Simulation summary

[r2SCAN] ScAl₂ [No. 191]: formation energy from the elements = -0.50 eV/atom [lab value: ScAl2 (Fd-3m): formation enthalpy -141.6 kJ/mol (reaction calorimetry)]
[HSE06] SnSe [No. 187]: formation energy from the elements = -0.25 eV/atom [lab value: SnSe (Pnma): formation enthalpy -88.6 kJ/mol, or -0.459 eV/atom]
[OFR2] Rh₂Al₃ [No. 70] (remark: doubtful: it includes the strain energy of another functional's geometry): formation energy from the elements = -0.83 eV/atom
[r2SCAN] Ti3Hf3C4 [P3m1]: formation energy from the elements = -0.85 eV/atom
[PBEsol] Fe6IrPdAl8 [I4/mmm]: formation energy from the elements = -0.51 eV/atom
[RPA@r²SCAN] ordered Ta₀.₅Nb₀.₅Ru₂Co [No. 25]: formation energy from the elements = -0.14 eV/atom
[TM] Pb2Cd3SnS6 [P3m1]: formation energy from the elements = -0.58 eV/atom
[rSCAN] CaMgPb₂P₄ [No. 40] (remark: doubtful: it includes the strain energy of another functional's geometry): formation energy from the elements = -0.20 eV/atom
[RPA@r²SCAN] Cs₂MgH₄ [No. 139] (remark: doubtful: it includes the strain energy of another functional's geometry): formation energy from the elements = -0.34 eV/atom
[HSE06] CdMnSi [No. 129]: formation energy from the elements = 0.06 eV/atom
[MS2] CsCdBiBr₆ [No. 149] (remark: doubtful: it includes the strain energy of another functional's geometry): formation energy from the elements = -1.16 eV/atom
[MACE-MPA-0 (machine-learned potential)] Mg₂TiCd [No. 123]: formation energy from the elements = 0.04 eV/atom
[GAM] ordered PbS₀.₂₅Se₀.₅Te₀.₂₅ [No. 160], R3m order with 10% unlike pairs (remark: doubtful: it includes the strain energy of another functional's geometry): formation energy from the elements = -0.36 eV/atom
[RPA@r²SCAN] MgTiZnGa [No. 47] (remark: doubtful: it includes the strain energy of another functional's geometry): formation energy from the elements = -0.27 eV/atom
[rev-vdW-DF2] Ta2Pt3S6Se4 [P3m1]: formation energy from the elements = -0.63 eV/atom
[PBEsol+D3] AuInTeSe [No. 99] (remark: doubtful: it includes the strain energy of another functional's geometry): formation energy from the elements = -0.19 eV/atom